DFT results

compound, space group, method, remark, formation energy [eV atom⁻¹]
sodium molybdenum oxide (NaMo2O4), "I4_1/amd, No. 141", WC, doubtful: it includes the strain energy of another functional's geometry, -1.66